| Formula | Symmetry | System | Theory | Remark | Result |
|---|---|---|---|---|---|
| V3B2 | P4/mbm | +1.6% biaxial strain in the (001) plane | SevenNet-l3i5 (machine-learned potential) | - | strain energy per atom 6.751 meV atom⁻¹; direction-averaged in-plane stress σip (positive for tension) 6.782 GPa |
| GaIn₂Mg₃Ba₃ | P6̄2m | (112̄0)-plane biaxial strain: +1% | SevenNet-0 (machine-learned potential) | - | strain energy per atom 0.576 meV atom⁻¹; direction-averaged in-plane stress σip (positive for tension) 0.286 GPa |
| RhAu8 | I4/mmm | +3% uniaxial strain along [001], other dimensions held | PET-OMat-S (machine-learned potential) | - | strain energy per atom 7.045 meV atom⁻¹; uniaxial stress σ (positive in tension) 4.186 GPa |
| Ge₃Sn₃Si₂ | Cm | (001)-plane biaxial strain: +1% | r2SCAN | - | strain energy per atom 1.660 meV atom⁻¹; direction-averaged in-plane stress σip (positive for tension) 1.093 GPa |
| Ir₄Fe₅ | I4/mmm | under +2.4% shear between [110] and [001] | PET-OMat-S (machine-learned potential) | not the ground state | strain energy per atom 3.048 meV atom⁻¹; shear stress 3.119 GPa |
| Sn5STe4 | Imm2 | +3% biaxial strain in the (100) plane, other dimensions held | PET-MAD-S 1.6 (machine-learned potential) | - | strain energy per atom 14.38 meV atom⁻¹; direction-averaged in-plane stress σip (positive for tension) 1.984 GPa |
| Mn₅V₄ | I4/mmm | under +4.5% shear between [001] and [100] | PET-OMat-S (machine-learned potential) | - | strain energy per atom 6.818 meV atom⁻¹; shear stress 4.147 GPa |
| PdAg₂O₂ | Immm | (010)-plane biaxial strain: +2% | LDA | - | strain energy per atom 5.812 meV atom⁻¹; direction-averaged in-plane stress σip (positive for tension) 3.452 GPa |
| 36H-SiC | - | under +2.25% shear between [0001] and [112̄0] | r2SCAN | - | strain energy per atom 2.847 meV atom⁻¹; shear stress 3.923 GPa |
| Bi₄SSeTe₄ | R3m | +2% [112̄0] uniaxial strain | r2SCAN+rVV10 | - | strain energy per atom 2.219 meV atom⁻¹; uniaxial stress σ (positive in tension) 1.113 GPa |
| Mo₇W₅ | P2/m | (001)-plane biaxial strain: +2%, cell clamped out of plane | r2SCAN | - | strain energy per atom 24.78 meV atom⁻¹; direction-averaged in-plane stress σip (positive for tension) 12.36 GPa |
| In2Ga2AsSb3 | R-3m | -1.5% uniaxial strain along [0001] | PBEsol | - | strain energy per atom 0.455 meV atom⁻¹; uniaxial stress σ (positive in tension) -0.412 GPa |
| C₁₃H₁₀N₄O₅ | C2 | (010)-plane biaxial strain: +3%, cell clamped out of plane | r2SCAN+D3(BJ)-ATM | - | strain energy per atom 1.683 meV atom⁻¹; direction-averaged in-plane stress σip (positive for tension) 0.800 GPa |
| Li3NbS2Se2 | Cmm2 | -0.8% biaxial strain in the (100) plane | r2SCAN | - | strain energy per atom 0.404 meV atom⁻¹; direction-averaged in-plane stress σip (positive for tension) -0.217 GPa |
| Ru₅Nb₄Ta | P2/m | +1.6% [001] uniaxial strain | PET-OMat-S (machine-learned potential) | - | strain energy per atom 2.591 meV atom⁻¹; uniaxial stress σ (positive in tension) 3.235 GPa |
| CaGe₂P₂ | R3̄m | (0001)-plane biaxial strain: -1.6% | PET-MAD-S 1.6 (machine-learned potential) | - | strain energy per atom 3.863 meV atom⁻¹; direction-averaged in-plane stress σip (positive for tension) -1.955 GPa |